DFT results

Calculations on R-3m Ti5Al2C3(0001) on Pnma LaYO3(110) with r²SCAN+rVV10 with HSE06 band edges (remark: this method failed a lab check: a barrier's change between two metals on one substrate) yield a Φ_Bn of 1.78 eV and a Φ_Bp of 4.57 eV. Calculations on the TiC(100)/ML TiS3 contact with r²SCAN+rVV10 with HSE06 band edges (remark: this method failed a lab check: a barrier's change between two contacts, against spectra) yield a Φ_Bn of 0.232 eV and a Φ_Bp of 0.883 eV. With r²SCAN+rVV10 with HSE06 band edges, we obtain for tetragonal Mn2Au(001)/rhombohedral NaScO2(10-14) (remark: this method failed a lab check: a barrier's change between two metals on one substrate) a Φ_Bn of 1.01 eV and a Φ_Bp of 4.77 eV. With r²SCAN+rVV10 with HSE06 band edges, we obtain for fcc Au(110)/hexagonal Mg3BN3(10-12) (remark: this method failed a lab check: a barrier's change between two metals on one substrate) a Φ_Bn of 1.67 eV and a Φ_Bp of 0.905 eV.